First-principles data

Task: estimate the r²SCAN result for P occupying Al sites at the coincidence-lattice interface of NiAl(110) against Si-terminated SiC(111) of the 3C polytype (one impurity atom per 1.16 nm², near-coincidence match of 10:14 surface cells, in-plane rotation 10.9°, misfit accommodated by straining SiC 1.4% and -0.6%) (remark: not checked against measurements; an idealized interface, with no sites tried inside the SiC).
Answer: ΔE<sub>FS</sub> of a substitutional solute, bulk NiAl site to NiAl fracture surface (negative if bound) -1.12 eV